First-principles data

## a-Si3N4 surface bearing 4.3 NH2 groups and 4.3 NH groups per nm², reaction N-H* + HfCl4 → N-HfCl3* + HCl at a full inhibitor layer of CF3COOH (bound by CF3COOH + NH2* → C2O2F3* + NH3; 3.4 per nm²), less one molecule per cell,, 1.16 nm² cell, gas at 10 Pa
transition-state theory on r2SCAN+rVV10 results
remark: not checked against measurements; its edge-sharing tetrahedra may be unusually reactive; one patch of a glass that a learned potential made; the slab has a lower form; with estimated vibrations
Arrhenius activation energy for reaction from the adsorbed state (250 °C): 0.88 eV
log10 of the forward prefactor in s⁻¹ at 250 °C, with the adsorbed state as the initial state: 13.1
log10[k(250 °C)/s⁻¹] for the adsorbed precursor state reacting: 4.6
log10 kr (reverse reaction, kr in s⁻¹) at 250 °C: 11.3
Ea for desorption of the gaseous product (Arrhenius, 250 °C): 0.34 eV
log10(A_des / s⁻¹) for the gaseous product at 250 °C: 15.8

## a-HfO2 with a surface OH coverage of 6.7 per nm², reaction OH* + EtSH → SEt* + H2O (EtSH = ethanethiol), 1.19 nm² cell, gas at 10 Pa
transition-state theory on rev-vdW-DF2//r2SCAN+rVV10 results
remark: this method missed its lab check on sticking probabilities; an approximate top, which may be no true saddle; one patch of a glass that a learned potential made
Arrhenius activation energy for reaction from the adsorbed state (250 °C): 0.32 eV
log10[k(250 °C)/s⁻¹] for the adsorbed precursor state reacting: 9.2
log10 kr (reverse reaction, kr in s⁻¹) at 250 °C: 11.3
log10 of the reactive sticking coefficient at 250 °C: -2.8

## bare W(110) surface, reaction MoCp2H2 → C10H11Mo* + H* (by C-H scission; MoCp2H2 = bis(cyclopentadienyl)dihydridomolybdenum) at a full inhibitor layer of bis(dimethylamino)dimethylsilane (bound by SiMe2(NMe2)2 → SiC4H12N* + C2H6N*; 1.3 per nm²), 1.48 nm² cell, gas at 10 Pa
transition-state theory on r2SCAN+rVV10 results
remark: not checked against measurements; an unconfirmed saddle; other bonds change too; the inhibitors move aside, over an unknown barrier; the top may be a constrained point on the way into the layer; with estimated vibrations
Arrhenius activation energy for reaction from the adsorbed state (250 °C): 0.72 eV
log10 of the forward prefactor in s⁻¹ at 250 °C, with the adsorbed state as the initial state: 12.0
log10[k(250 °C)/s⁻¹] for the adsorbed precursor state reacting: 5.0
log10 kr (reverse reaction, kr in s⁻¹) at 250 °C: 3.2
log10 of the reactive sticking coefficient at 250 °C: -6.4

## bare TiN(100), reaction Hthd → thd* + H* (by O-H scission, with the H going to the surface's N; Hthd = 2,2,6,6-tetramethyl-3,5-heptanedione (enol)), 1.78 nm² cell, gas at 10 Pa
transition-state theory on optB88-vdW//r2SCAN+rVV10 results
remark: r2SCAN+rVV10 missed its lab check on sticking probabilities; a structure isn't fully relaxed; the path was followed in a higher electronic state
Arrhenius activation energy for reaction from the adsorbed state (250 °C): 0.86 eV
log10[k(250 °C)/s⁻¹] for the adsorbed precursor state reacting: 6.1
log10 kr (reverse reaction, kr in s⁻¹) at 250 °C: 7.1
log10 of the forward rate per site in s⁻¹ at 250 °C, ignoring the reverse reaction: 4.2

## bare Cu(111) surface, reaction Ru(tmm)(CO)3 → Ru(tmm)(CO)2* + CO* (Ru(tmm)(CO)3 = tricarbonyl(trimethylenemethane)ruthenium) at a full inhibitor layer of pivalic acid (bound by tBuCOOH → C5H9O2* + ½ H2; 3.4 per nm²), less one molecule per cell,, 1.48 nm² cell, gas at 10 Pa
transition-state theory on optB88-vdW//r2SCAN+rVV10 results
remark: not checked against measurements; an unconfirmed saddle; the inhibitors move aside, over an unknown barrier; with estimated vibrations
Arrhenius activation energy for reaction from the adsorbed state (250 °C): 0.49 eV
log10[k(250 °C)/s⁻¹] for the adsorbed precursor state reacting: 8.4
log10 kr (reverse reaction, kr in s⁻¹) at 250 °C: 5.9
log10 of the forward rate per site in s⁻¹ at 250 °C, ignoring the reverse reaction: -0.1

## a-Al2O3 with a surface OH coverage of 7.2 per nm², reaction OH* + imidazole → N2C3H3* + H2O, 1.11 nm² cell, gas at 10 Pa
transition-state theory on HSE06-D3(BJ)//r2SCAN+rVV10 results
remark: r2SCAN+rVV10 missed its lab check on sticking probabilities; one patch of a glass that a learned potential made; other bonds change too; the slab has a lower form
Arrhenius activation energy for reaction from the adsorbed state (250 °C): 1.33 eV
log10[k(250 °C)/s⁻¹] for the adsorbed precursor state reacting: -1.0
log10 kr (reverse reaction, kr in s⁻¹) at 250 °C: 12.3
log10 of the reactive sticking coefficient at 250 °C: -9.1

## a-Si2N2O surface with 1.7 NH2 nm⁻², 3.4 OH nm⁻² and 3.4 NH nm⁻², reaction O-H* + HfCp(NMe2)3 → O-Hf(C5H5)(NMe2)2* + HNMe2 (HfCp(NMe2)3 = (cyclopentadienyl)tris(dimethylamido)hafnium), 1.18 nm² cell, gas at 10 Pa
transition-state theory on rev-vdW-DF2//r2SCAN+rVV10 results
remark: this method missed its lab check on sticking probabilities; its edge-sharing tetrahedra may be unusually reactive; one patch of a glass that a learned potential made; the slab has a lower form
Arrhenius activation energy for reaction from the adsorbed state (250 °C): 0.04 eV
log10[k(250 °C)/s⁻¹] for the adsorbed precursor state reacting: 12.2
log10 kr (reverse reaction, kr in s⁻¹) at 250 °C: 8.1
log10 of the reactive sticking coefficient at 250 °C: -0.2

## hydroxylated monoclinic ZrO2(-111), with 4.5 bridging OH per nm², carrying the product of Mo(CO)6 → Mo(CO)5* + CO, reaction Mo(CO)5* + H2 → Mo(CO)5(H2) (which leaves the surface), 1.33 nm² cell, gas at 10 Pa
transition-state theory on optB88-vdW//r2SCAN+rVV10 results
remark: not checked against measurements
Arrhenius activation energy for reaction from the adsorbed state (250 °C): 0.98 eV
log10[k(250 °C)/s⁻¹] for the adsorbed precursor state reacting: 3.1
log10 kr (reverse reaction, kr in s⁻¹) at 250 °C: 10.5
Ea for desorption of the gaseous product (Arrhenius, 250 °C): 0.62 eV
lg(k_des/s⁻¹) for gaseous product desorption, T = 250 °C: 12.2
log10 of the reactive sticking coefficient at 250 °C: -10.1

## clean C54-TiSi2(001) surface, reaction [C6H5N]H* + Hf(NMe2)4 → [C6H5N]Hf(NMe2)3* + HNMe2 (Hf(NMe2)4 = tetrakis(dimethylamido)hafnium) at a full inhibitor layer of aniline (bound by aniline → C6H6N* + H*; 4.5 per nm²), less one molecule per cell,, 1.57 nm² cell, gas at 10 Pa
transition-state theory on optB88-vdW//r2SCAN+rVV10 results
remark: not checked against measurements; the slab has a lower form; with estimated vibrations
Arrhenius activation energy for reaction from the adsorbed state (250 °C): 1.90 eV
log10[k(250 °C)/s⁻¹] for the adsorbed precursor state reacting: -10.2
log10 kr (reverse reaction, kr in s⁻¹) at 250 °C: 12.7

## a-SiO2 with a surface OH coverage of 4.1 per nm², reaction Ru(tmm)(CO)3 → Ru(tmm)(CO)2* + CO (Ru(tmm)(CO)3 = tricarbonyl(trimethylenemethane)ruthenium) at a full inhibitor layer of methanesulfonic acid (bound by MeSO3H + OH* → CH3SO3* + H2O; 3.4 per nm²), less one molecule per cell,, 1.45 nm² cell, gas at 10 Pa
transition-state theory on rev-vdW-DF2//r2SCAN+rVV10 results
remark: not checked against measurements; one patch of a glass that a learned potential made; the slab has a lower form; with estimated vibrations
Arrhenius activation energy for reaction from the adsorbed state (250 °C): 1.93 eV
log10[k(250 °C)/s⁻¹] for the adsorbed precursor state reacting: -6.7
log10 of the reactive sticking coefficient at 250 °C: -18.1

## disordered RuO2 layer on Ru(0001), with 3.8 OH per nm² (a model of ruthenium's native oxide), reaction Ru(tmm)(CO)3 → Ru(tmm)(CO)2* + CO (Ru(tmm)(CO)3 = tricarbonyl(trimethylenemethane)ruthenium) at a full inhibitor layer of acetic acid (bound by AcOH + OH* → C2H3O2* + H2O; 3.8 per nm²), 1.57 nm² cell, gas at 10 Pa
transition-state theory on optB88-vdW//r2SCAN+rVV10 results
remark: not checked against measurements; from a constrained structure, not a true saddle; its electronic state is in doubt; one patch of a glass that a learned potential made; the true top may be higher; with estimated vibrations
Arrhenius activation energy for reaction from the adsorbed state (250 °C): 1.71 eV
log10[k(250 °C)/s⁻¹] for the adsorbed precursor state reacting: -4.0
log10 of the reactive sticking coefficient at 250 °C: -12.9

## bare Mo(110), reaction Mo(cht)(CO)3 → Mo(cht)(CO)2* + CO* (Mo(cht)(CO)3 = tricarbonyl(cycloheptatriene)molybdenum) at a full inhibitor layer of butylphosphonic acid (bound by BuPO3H2 → PC4H10O3* + ½ H2; 5.9 per nm²), 1.54 nm² cell, gas at 10 Pa
transition-state theory on optB88-vdW//r2SCAN+rVV10 results
remark: not checked against measurements; a structure isn't fully relaxed; a surface atom is drawn up, over an unknown barrier; from a constrained structure, not a true saddle; with estimated vibrations
Arrhenius activation energy for reaction from the adsorbed state (250 °C): 5.64 eV
log10[k(250 °C)/s⁻¹] for the adsorbed precursor state reacting: -44.7
log10 of the reactive sticking coefficient at 250 °C: -57.6

## native oxide of tungsten, modeled as amorphous WO3 with 4.1 OH per nm², reaction O-H* + HfCp2Cl2 → O-Hf(C5H5)2Cl* + HCl (HfCp2Cl2 = dichlorobis(cyclopentadienyl)hafnium), 1.46 nm² cell, gas at 10 Pa
transition-state theory on r2SCAN+rVV10 results
remark: this method missed its lab check on sticking probabilities; a lower path may exist; a structure isn't fully relaxed; one patch of a glass that a learned potential made
Arrhenius activation energy for reaction from the adsorbed state (250 °C): 0.51 eV
log10 of the forward prefactor in s⁻¹ at 250 °C, with the adsorbed state as the initial state: 11.7
log10[k(250 °C)/s⁻¹] for the adsorbed precursor state reacting: 6.8
log10 kr (reverse reaction, kr in s⁻¹) at 250 °C: 8.1
log10 of the reactive sticking coefficient at 250 °C: -2.3

## a-TiO2 with a surface OH coverage of 4.1 per nm², reaction C5H13O3Si* + H2O → C5H14O3Si + OH* at a full inhibitor layer of trimethoxy(propyl)silane (bound by Si(nPr)(OMe)3 + H* → SiC5H13O2* + CH4O; 2.0 per nm²), 1.46 nm² cell, gas at 10 Pa
transition-state theory on r2SCAN+rVV10 results
remark: this method missed its lab check on layers' densities and losses; one patch of a glass that a learned potential made; the reference surface relaxed to a lower form; with estimated vibrations
Arrhenius activation energy for reaction from the adsorbed state (250 °C): 1.20 eV
log10 of the forward prefactor in s⁻¹ at 250 °C, with the adsorbed state as the initial state: 12.7
log10[k(250 °C)/s⁻¹] for the adsorbed precursor state reacting: 1.2
log10 kr (reverse reaction, kr in s⁻¹) at 250 °C: 10.7
Ea for desorption of the gaseous product (Arrhenius, 250 °C): 1.22 eV
log10(A_des / s⁻¹) for the gaseous product at 250 °C: 19.5

## bare Ru(0001), reaction HfCp(NMe2)3 → C11H22HfN3* + H* (by C-H scission; HfCp(NMe2)3 = (cyclopentadienyl)tris(dimethylamido)hafnium) at a full inhibitor layer of ethanethiol (bound by EtSH → C2H5S* + ½ H2; 6.3 per nm²), 1.57 nm² cell, gas at 10 Pa
transition-state theory on optB88-vdW//r2SCAN+rVV10 results
remark: not checked against measurements; an unconfirmed saddle; with estimated vibrations
Arrhenius activation energy for reaction from the adsorbed state (250 °C): 2.65 eV
log10[k(250 °C)/s⁻¹] for the adsorbed precursor state reacting: -17.1
log10 of the reactive sticking coefficient at 250 °C: -29.6

## a-Ta2O5 with a surface OH coverage of 4.7 per nm², reaction OH* + AcOH → OAc* + H2O (AcOH = acetic acid), 1.27 nm² cell, gas at 10 Pa
transition-state theory on optB88-vdW//r2SCAN+rVV10 results
remark: r2SCAN+rVV10 missed its lab check on sticking probabilities; an approximate top, which may be no true saddle; one patch of a glass that a learned potential made; the slab has a lower form; with estimated vibrations
Arrhenius activation energy for reaction from the adsorbed state (250 °C): 0.33 eV
log10[k(250 °C)/s⁻¹] for the adsorbed precursor state reacting: 9.2
log10 kr (reverse reaction, kr in s⁻¹) at 250 °C: 12.6
log10 of the reactive sticking coefficient at 250 °C: 0.0

## bare Co(0001) surface, reaction Ru(tmm)(CO)3 → C7H5O3Ru* + H* (by C-H scission; Ru(tmm)(CO)3 = tricarbonyl(trimethylenemethane)ruthenium) at a full inhibitor layer of acetylacetone (enol) (bound by Hacac → C5H7O2* + ½ H2; 2.7 per nm²), 1.47 nm² cell, gas at 10 Pa
transition-state theory on rev-vdW-DF2//r2SCAN+rVV10 results
remark: not checked against measurements; an unconfirmed saddle; the inhibitors move aside, over an unknown barrier; the top may be a constrained point on the way into the layer; with estimated vibrations
Arrhenius activation energy for reaction from the adsorbed state (250 °C): 1.64 eV
log10[k(250 °C)/s⁻¹] for the adsorbed precursor state reacting: -3.6
log10 kr (reverse reaction, kr in s⁻¹) at 250 °C: 9.3
log10 of the reactive sticking coefficient at 250 °C: -19.4

## Cu2O(100) with 5.6 bridging OH per nm² (a model of copper's native oxide), reaction [C2H5O]* + Ru(tmm)(CO)3 → [C2H5O]Ru(tmm)(CO)2* + CO (Ru(tmm)(CO)3 = tricarbonyl(trimethylenemethane)ruthenium) at a full inhibitor layer of ethanol (bound by EtOH + OH* → C2H5O* + H2O; 5.6 per nm²), 1.43 nm² cell, gas at 10 Pa
transition-state theory on r2SCAN+rVV10 results
remark: not checked against measurements; from a constrained structure, not a true saddle; with estimated vibrations
Arrhenius activation energy for reaction from the adsorbed state (250 °C): 3.79 eV
log10 of the forward prefactor in s⁻¹ at 250 °C, with the adsorbed state as the initial state: 12.9
log10[k(250 °C)/s⁻¹] for the adsorbed precursor state reacting: -23.6
log10 of the reactive sticking coefficient at 250 °C: -38.4